DFT results

hydroxylated monoclinic HfO2(-111), with 2.3 terminal OH and 2.3 bridging OH per nm², O atom (bonded to Ru, and to Hf of the surface; one of 2 alike) of intact adsorbed RuO4, coverage 0.76 per nm² / PBEsol ΔSCF on r2SCAN+rVV10 geometries (remark: not checked against measurements; less sure, as electrons probably drifted into a level that the hole pulls down) / core-level O 1s binding-energy shift (relative to O bonded to Ru in gaseous RuO4) -3.69 eV
SiO2/Si(001) (biaxial strain: 1.5%, compressive), O atom (bonded to 2 Si at 1.62 to 1.65 Å with an angle of 131°; 3.1 Å from the defect's centre; 1.5 Å into the amorphous SiO2 from the interface) at a Si dangling bond (backed by three Si, a centre of the Pb family) (charge 0; spin moment 1 μB; 0.9 Å into the Si from the interface) in a stack / r2SCAN ΔSCF on HSE06 geometries (remark: atoms' shifts narrowly missed their lab check; one small model of the interface; the mean of any spin-split line) / core-level O 1s binding-energy shift (relative to the mean line inside the amorphous SiO2 without the defect) -0.88 eV
rutile germania, germanium vacancy, charge -4, atom: O with 2 Ge at 1.75 to 1.76 Å, 2.0 Å from the defect / PBEsol ΔSCF on r2SCAN geometries (remark: such values missed their lab check) / core-level O 1s binding-energy shift (relative to the perfect crystal) -2.79 eV
IGZO (P2/m, No. 10), gallium-site aluminum paired with indium-site tin, Ga and Zn ordered in rows, charge +1, on the In site with 6 O at 2.17 to 2.23 Å, atom: O with 1 Al at 1.94 Å, 1 Sn at 2.13 Å and 2 In at 2.27 Å, 1.9 Å from the defect / HSE06 ΔSCF on r2SCAN geometries (remark: such values missed their lab check) / core-level O 1s binding-energy shift (relative to the same site in the perfect crystal) 0.56 eV / core-level O 1s binding-energy shift (relative to the mean over O's sites in the perfect crystal) 0.46 eV
α-cristobalite SiO2(101) with 4.9 Q³ silanols/nm², O atom (in C4H12NO3Si; bonded to 2 O) of the adsorbed product of the step O-SiMe2(NMe2)* + O3 → O-SiMe2(NMeCH2-OOOH)* (earlier: SiMe2(NMe2)2 binds at O-H and loses NMe2 as HNMe2), coverage 0.61 per nm² / HSE06 ΔSCF on r2SCAN+rVV10 geometries (remark: not checked against measurements; the product may have lower forms; less sure, as electrons probably drifted into a level that the hole pulls down) / core-level O 1s binding-energy shift (relative to O bonded to 2 O in gaseous O3) -6.49 eV
HfO2/SiO2 on Si(001) (model 2), O atom (bonded to 2 Si at 1.60 to 1.61 Å with an angle of 140°; 1.9 Å into the amorphous SiO2 from the SiO2/HfO2 interface nearest the channel's upper face) in a stack / PBEsol ΔSCF on HSE06 geometries (remark: atoms' shifts narrowly missed their lab check; one small model of the interface) / core-level O 1s binding-energy shift (relative to the mean line inside the amorphous SiO2 on the channel's upper face) 0.16 eV / initial-state part of the O 1s shift (relative to the mean line inside the amorphous SiO2 on the channel's upper face) 0.05 eV / final-state (screening) part of the O 1s shift (relative to the mean line inside the amorphous SiO2 on the channel's upper face) 0.11 eV
pristine Mo(110), O atom (bonded to C, and to Mo of the surface) of intact adsorbed tricarbonyl(1,3-cyclohexadiene)ruthenium, coverage 0.89 per nm² / PBEsol ΔSCF on r2SCAN+rVV10 geometries (remark: not checked against measurements) / core-level O 1s binding-energy shift (relative to O bonded to C in gaseous Ru(chd)(CO)3, after adding the adsorbate-free surface's work function) -3.57 eV
amorphous In-Zn oxide (In:Zn = 1:2), O atom (of those within 4 Å) whose 1s level changes most at an O vacancy (charge +2) / r2SCAN ΔSCF (remark: not checked against measurements; a learned potential made the glass; without the cell's charged background, about 0.2 eV higher per unit of positive charge; some sites aren't minima in HSE06; some sites include a lasting rearrangement of the glass) / core-level O 1s binding-energy shift (relative to its element's mean in the defect-free film, mean over 8 sites) 0.37 eV / core-level O 1s binding-energy shift (relative to its element's mean in the defect-free film, lowest of 8 sites) 0.12 eV / core-level O 1s binding-energy shift (relative to its element's mean in the defect-free film, highest of 8 sites) 0.54 eV